Simulation summary

compound	space group	case	functional	remark	result
the gas-phase dissociation Zr(NH2)3(NMe2) → Zr(NH2)2(NMe2) + NH2	-	-	r2SCAN-D4//ωB97X-D3(BJ)	not checked against measurements	bond dissociation energy at 0 K 3.99 eV
amorphous In-Ga oxide (In:Ga = 3:1)	-	In atom (bonded to 6 O at 2.05 to 2.31 Å), defect-free, quenched sample 1	DFT (r2SCAN)	such values missed their lab check, which had only other elements; a learned potential made the glass	C_Q (e²qQ/h) of ¹¹⁵In -243 MHz; quadrupolar asymmetry 0.40
an O vacancy with added H near the interface of Al2O3 on GaN(0001)	-	0.8 Å into the amorphous Al2O3 from interface 1, the Ga face, (0001), of GaN against Al2O3	hybrid DFT (HSE06)	one site in one model	spin-only total magnetic moment of the supercell, charge state +1 0.00 μB; nearest-neighbor distance of the H atom, to Ga, charge state +1 1.651 angstrom; atomic charge of H in the intrinsic atomic orbital basis, charge state +1 -0.18 e
baddeleyite-type hafnium dioxide	-	V_O, charge +1, spin 1/2, on the O site with 3 Hf at a mean 2.08 Å, about C1 symmetry, nucleus: Hf with 6 O at 2.03 to 2.22 Å, with the most spin	DD-PBE0 on HSE06 geometries	hardly checked against measurements for such a metal; the orbital term is left out, and may be large; the isotropic part lacks core polarization	isotropic hyperfine coupling constant of ¹⁷⁷Hf 143 MHz; b(¹⁷⁷Hf) in A∥ = a + 2b 12.5 MHz
vitreous Al2SiO5	-	reaction Al-O + H2O → Al-OH + H-O of one molecule with one Al-O bond, initial state with the molecule next to one typical site: 1.8 Å bond, target Al with 4 O neighbors, leaving O with 3 Al neighbors, angles to the bond 123° and 127°	r2SCAN+rVV10	a learned potential made the glass; other bonds change too	Bader atomic charge Q of the attacked aluminum centre 2.51 e; atoms-in-molecules (AIM) net charge of the leaving oxygen -1.66 e; Bader charge on the O atom of the molecule -1.42 e; partial charge (Bader) on the transferred H 0.64 e
a-InGaZnO4 model prepared by cooling at 3 K/ps	-	O atom (bonded to 2 In, 1 Ga and 1 Zn; to 2 In and 1 Ga without the defect; 3.35 Å from the defect) at interstitial H (charge +1; as a hydroxyl; nearest metals Zn at 2.4 Å, Zn at 2.5 Å, In at 2.7 Å, Ga at 2.7 Å and Zn at 2.8 Å)	HSE06 on r2SCAN geometries	such values missed their lab check; a learned potential made the glass; includes a lasting rearrangement of the glass	¹⁷O quadrupole coupling C_Q (eQV_zz/h) -2.93 MHz
amorphous In-Ga-Zn-O (In:Ga:Zn = 1:3:2)	-	O atom (bonded to 2 In and 2 Zn; 3.94 Å from the defect) at interstitial H (charge -1; as a hydroxyl; nearest metals Zn at 2.4 Å, Zn at 2.5 Å, Ga at 2.5 Å, Zn at 2.8 Å and In at 3.1 Å)	HSE06 on r2SCAN geometries	such values missed their lab check; a learned potential made the glass; metals trap two of the electrons, and in HSE06 such forms are almost never as stable as charge +1; includes a lasting rearrangement of the glass; the sign means little, as η is near 1	¹⁷O quadrupole coupling C_Q (eQV_zz/h) -2.67 MHz
(001)-oriented polar orthorhombic Hf0.5Zr0.5O2 (space group Pca2_1) between short-circuited (110)-oriented tungsten electrodes	-	8 cation planes thick, ordered alloy, bcc W strained to fit the film, abrupt single-domain model, polarization counted from cubic fluorite, with Ti in place of all the outermost cations at its top interface	RPBE on r2SCAN+rVV10 geometries	not checked against measurements	ferroelectric modulation of the two-interface mean electron barrier (P↑ minus P↓) -0.06 eV; energy asymmetry between the polar states, E(P_up) − E(P_down) -0.38 J/m^2
Si(100)-(2×1) surface made up of H–Si–Si–OH dimers with all OH groups on one side of the row	-	band of the Si-O stretch of O bonded to Hf and Si (mixed with the Hf-O stretch of O bonded to Hf and Si; one mode per cell) at the reacting site after the step O-H* + HfCl4 → O-HfCl3* + HCl, computational cell 1.2 nm² in area	rev-vdW-DF2	the product may have lower forms	vibrational frequency in the harmonic approximation 926 cm^-1
layer of adsorbed NO on Si-terminated HfSi(210) (lattice parameters b < c < a)	-	slab area 1.07 × 10⁻¹⁴ cm² per cell	optB88-vdW//rev-vdW-DF2	not checked against measurements	average E_ads at 0.9 adsorbates/nm², negative for exothermic adsorption -3.39 eV; average E_ads at 3.7 adsorbates/nm², negative for exothermic adsorption -3.29 eV; average E_ads at 5.6 adsorbates/nm², negative for exothermic adsorption -3.00 eV
Heusler AlNi2Ta	-	monocrystalline with (111) top facet, current flow in the plane of that facet and normal to [10-1], zero surface specularity	RPBE + a Boltzmann size-effect model	not checked against measurements; its bulk resistivity comes from a calculation that missed its lab check; the lattice has imaginary phonons at 295 K in one or more functionals	ρ_film (5 nm, 295 K) 77.1 μΩ-cm; ρ_film (10 nm, 295 K) 69.0 μΩ-cm; ρ_film (20 nm, 295 K) 65.3 μΩ-cm
the aqueous cleavage of the Si-N bond of Si(NH2)3-NHSiH3 (a cluster model of silicon nitride) by H2O2 (keeping its O-O bond)	-	3 further explicit waters, etchant at 1 mol/L, associative path	PBE0-D3(BJ)/SMD//B3LYP-D4	this method missed its lab check; ωB97M-V's Si-N barriers are far below those from measured etch rates	Gibbs free energy barrier at 25 °C (largest rise from the reactants or any preceding minimum) 51.7 kJ mol⁻¹; per-bond log10 TST rate (rate in s⁻¹) for 1 M etchant at T = 25 °C 3.7
decomposition of adsorbed SiF2CH3 to adsorbed CH3 and adsorbed SiF2 on the Ru(0001) surface	-	-	optB88-vdW//rev-vdW-DF2	the same calculation in rev-vdW-DF2 missed its lab check	barrier height from the adsorbed reactant to the transition state 0.36 eV
trigonal tellurium	-	H_Te	hybrid DFT (HSE06)	a further charge may be stable; this method missed its lab check	most positive stable charge state 1 e; lowest thermodynamically stable charge state -1 e
low-cristobalite SiO2 (101) facet terminated by single silanols at 4.9/nm²	-	N atom (in C10H18HfNO; bonded to 2 C and Hf) of the adsorbed product of the step O-Hf(C5H5)(NMe2)2* + iPrOH → O-Hf(C5H5)(NMe2)(OiPr)* + HNMe2 (earlier: HfCp(NMe2)3 binds at O-H and loses NMe2 as HNMe2), coverage 0.61 × 10¹⁴ cm⁻²	r2SCAN ΔSCF on r2SCAN+rVV10 geometries	its lab check passed, but had no case like this; the product may have lower forms	nitrogen 1s ionisation energy referred to the adsorbate-free surface's vacuum level after calibration against a single measured line 403.18 eV
gallium(III) arsenide	#216	ordered substitutional alloy with Al occupying 1/4 of the Ga sites, Ga3AlAs4 (P-43m), uncharged cell, pure shear stress on (111) along [11-2], other stresses zero	DFT (PBEsol)	-	true shear stress at a shear strain of 21% 4.63 GPa; true shear stress at a shear strain of 24.5% 4.88 GPa; true shear stress at a shear strain of 28% 4.99 GPa; true shear stress at a shear strain of 31.5% 4.85 GPa
Ge(110) slab with H atoms on the remaining surface sites	-	band of the umbrella of GeH3 bonded to Ge (one mode per cell) at the reacting site before the step GeH3* → GeH* + H2(g) (at two bonded surface atoms (Ge-GeH3 and Ge-H)), computational cell 1.4 nm² in area	DFT (PBEsol)	not checked against measurements	IR intensity per cell with the field normal to the surface 71 km/mol
amorphous In-Ga-Zn-O (In:Ga:Zn = 4:1:1)	-	Ga atom (bonded to 5 O; 3.84 Å from the defect) at an O vacancy holding two H (charge 0; as two H on metals; the missing O was bonded to 2 In, 1 Ga and 1 Zn; nearest metals Ga at 2.0 Å, In at 2.4 Å, Zn at 2.4 Å, In at 2.5 Å and In at 3.2 Å)	DFT (r2SCAN)	such values missed their lab check; a learned potential made the glass	⁷¹Ga quadrupolar coupling constant C_Q -16.5 MHz; quadrupolar asymmetry 0.50
gaseous W(tBu)Cl5⁻	-	doublet, anion of: (tert-butyl)pentachlorotungsten	ωB97X-D3(BJ)	-	zero-point energy E_ZP 3.497 eV
cyclo[C(CH2CH3)(SiH)CHCHCHCH]* → cyclo[C(CH2CH3)(Si)CHCHCHCH]* + H* on Ni-terminated δ-Ni2Si(100) (axes b < a < c)	-	-	RPBE//rev-vdW-DF2	-	barrier height from the adsorbed reactant to the transition state 0.02 eV
amorphous Si3N4 film surface with NH2 and NH site densities of 4.3 and 4.3 nm⁻², respectively	-	reaction [C2H3O2]* + Ru(tmm)(CO)3 → [C2H3O2]Ru(tmm)(CO)2* + CO (Ru(tmm)(CO)3 = tricarbonyl(trimethylenemethane)ruthenium) at a full inhibitor layer of acetic acid (bound by AcOH + NH2* → C2H3O2* + NH3; 4.3 per nm²), surface cell area 1.16 nm², p = 10 Pa	transition-state theory on r2SCAN+rVV10	not checked against measurements; an unconfirmed saddle; its edge-sharing tetrahedra may be unusually reactive; one patch of a glass that a learned potential made; the slab has a lower form; with estimated vibrations	Arrhenius activation energy at 250 °C, relative to the adsorbed state 1.95 eV; log10 A (s⁻¹), reaction from the adsorbed state, 250 °C 13.5; log10(k/s⁻¹) from the adsorbed state at 250 °C -5.3; log10(k_rev/s⁻¹) at 250 °C 8.2; log10 of the reactive sticking probability at 250 °C -17.7
amorphous SiC:H with a hydrogen content of 42 at.% (simulation cell Si40C44H60)	-	reaction Si-Si + H2O → Si-OH + H-Si of one molecule with one Si-Si bond, at one 2.49 Å bond picked for a low product, with the attacked Si bonded to 1 H, 2 C and 1 Si, and the leaving Si to 3 C and 1 Si at angles of 98°, 107° and 135° to the bond	transition-state theory on r2SCAN+rVV10	not checked against measurements; the glass is a bond-switching model; no tunnelling or back reaction	log10 of the pre-exponential factor in s⁻¹ at 900 °C, including the zero-point contribution 11.9
lone tungsten atom on a free-standing one-layer 1H-MoSe2 membrane with one missing Se atom in the top face	-	transition-state structure for through-plane migration across the sheet	r2SCAN+rVV10	-	vertical displacement from the sheet midplane, upward positive -3.01 angstrom; net Bader charge of W 0.74 e; Hirshfeld atomic spin moment, W 3.46 μB; N↑ − N↓ 4 μB; nearest-neighbour W–Se distance 2.42 angstrom; energy required to deform the sheet 0.37 eV
a-Al2O3 with a surface OH coverage of 7.2 per nm²	-	WCl5 adsorbed, 1.11 nm² of surface per supercell	transition-state theory on optB88-vdW//r2SCAN+rVV10	not checked against measurements; includes a surface proton's move; one patch of a glass that a learned potential made; the adsorbed molecule has a nearly broken bond; the slab has a lower form	Arrhenius activation energy E_a,des for desorption of the intact molecule, T = 250 °C 2.02 eV; log10 of the rate constant for non-dissociative desorption in s⁻¹ at 150 °C -5.2; log10 of the rate constant for non-dissociative desorption in s⁻¹ at 250 °C -0.6; log10 of the rate constant for non-dissociative desorption in s⁻¹ at 350 °C 2.5; log10 of the rate constant for non-dissociative desorption in s⁻¹ at 450 °C 4.8